Simulation summary

## t-phase ZrO$_{2}$ (P42/nmc) with 3.12% Mg (cation-site basis) and 1.56% compensating O vacancies (O-site basis), clamped to the polar phase's (001) plane at -1% biaxial strain, in its own lowest orientation, one quasi-random Zr31MgO63 cell
DFT (LDA) results
remark: not checked against measurements
computed energy gap (counting any defect levels): 3.93 eV

## Yb-substituted polar orthorhombic ZrO$_{2}$ with Yb on 12.5% of cation sites and 3.12% of the O sites vacant to compensate it, stress-free, one quasi-random Zr28Yb4O62 cell, uniform polarization reversal through the tetragonal structure
HSE06 on r²SCAN+rVV10 geometries results
remark: 4f levels left out
computed energy gap (at the transition state): 5.22 eV